First-principles data

| compound | symmetry | system | theory | remark | result |
|---|---|---|---|---|---|
| rhombohedral LaScYSbO₆ | R3 | - | LDA | doubtful: it includes the strain energy of another functional's geometry | formation energy from the elements -3.14 eV per atom |
| hexagonal InAl₃C₃ | P6̄m2 | Pb incorporated on the In sublattice, sublattice concentration 1/4 | PBEsol | - | DOS near E_F (about ±0.4 eV) 0.278 states/eV per atom |
| CuSnF6 | P-1 | In substituting for Sn, 1 in 4 | LDA+U | - | net μ_spin per cell 5 Bohr magnetons; largest local spin magnetic moment μ_spin 0.918 Bohr magnetons |
| SnGe₃N₂Br₂ | - | 2D sheet | SevenNet-0 (machine-learned potential) | doubtful: it relaxed to a cell whose proportions differ from the given one's by over 8% | alloy formation energy referenced to the corresponding Sn₂NBr and Ge₂NBr sheets 19.45 meV atom⁻¹ |